Simulation summary

- (100) SnGe2 surface in C2/m, 9.0 Å layer with hydrogen surface passivation: WC calculated band gap 0.62 eV
- (11-20) SnPbMgS3 surface in P3m1, slab thickness = 4.0 Å: r²SCAN calculated smallest direct gap 2.775 eV
- Zn4Cd2MgS7 in Cm: mBEEF calculated widest gap near the Fermi level 2.639 eV, calculated gap between filled and empty levels 2.639 eV
- (110) AlAu2 surface in Fm-3m, slab thickness = 12.7 Å: r2SCAN+SOC work function 4.80 eV
- Ga4PdPt3Y2 in P-4m2: r²SCAN lattice constant a 4.160 Å, lattice constant c 10.59 Å
- (110) RbCsTe3 surface in Cmc21, slab thickness = 13.7 Å: r²SCAN calculated smallest direct gap 1.060 eV
- AlGa2ScN4 in P-4m2, neutral scandium vacancy, 32-atom simulation cell: r²SCAN calculated widest gap near the Fermi level 1.564 eV, calculated gap between filled and empty levels 0.000 eV
- L21 AlFe2Ti, neutral aluminum vacancy, 32-atom simulation cell: GGA-PBEsol mean outward shift of the defect site's first shell of neighbours -0.144 Å, largest shift of a host atom 0.144 Å
- (001) Ga6VTi5 surface in Immm, slab thickness = 5.8 Å: r²SCAN density of states within about 0.2 eV of the Fermi level 0.995 states/eV per atom
- CuCo6Ti5 in Immm: PBEsol+DMFT calculated band gap 0.00 eV
- Tl2Pd3SeS in R3m: r²SCAN bulk modulus 58 GPa
- (100) Mn2HfP2 surface in I4/mmm, slab thickness = 7.6 Å: r2SCAN+rVV10 (remark: doubtful: the run may have ended in a false, metastable or unconverged electronic or spin state) density of states within about 0.2 eV of the Fermi level 0.616 states/eV per atom, spin polarisation near the Fermi level 5.54 %, largest spin moment on one atom 3.462 μB